DFT results

GGA-PBEsol predicts that ordered Zr<sub>2.5</sub>Ti<sub>0.5</sub>Si<sub>2</sub> in P4/m, #83 has a formation energy per atom of -0.94 eV per atom.
r²SCAN gives Nb<sub>4</sub>CoAg<sub>2</sub> in Cmmm, #65 a mean nearest-neighbour (NN) distance of silver for a coordination number of 12 of 2.806 Å.
optB88-vdW gives Zr<sub>2</sub>Sn in I4/mcm, #140 (remark: doubtful: it includes the strain energy of another functional's geometry) a formation energy per atom of -0.38 eV per atom.
PET-OMAD-S (machine-learned potential) predicts that a neutral Al-site vacancy in ZrTa<sub>2</sub>AlC<sub>2</sub> in P6<sub>3</sub>/mmc, #194 (48-atom supercell, referenced to the pure elements) has an E<sub>f</sub> of 2.83 eV.
GGA-PBEsol gives the (110) surface of LaPdSi in I41md (12.0 Å film) a vacuum work function of 3.62 eV.
LDA gives Ag substituting for W in hexagonal WO3 in P6/mmm (16.7% Ag) (remark: doubtful: the moment doesn't fit the electron count, so bands are partly filled on this k-mesh) a net magnetic moment of the simulation cell (spin only) of 0.630 Bohr magnetons and a largest local magnetic moment (spin contribution) of 0.040 Bohr magnetons.
HSE06 gives a neutral S-on-Ga antisite (next to 1 Ga, 2 S and 1 Se) in a sheet of ordered GaSe<sub>0.5</sub>S<sub>0.5</sub> (32 atoms/cell) (remark: doubtful) a conduction band minimum below the vacuum level of 4.95 eV.
TM gives Hf2TeS3 in P-3m1 (remark: doubtful: it includes the strain energy of another functional's geometry) a ΔH<sub>mix</sub> relative to HfS<sub>2</sub> (P-3m1) and HfTe<sub>2</sub> (P-3m1) of 19.84 meV atom⁻¹.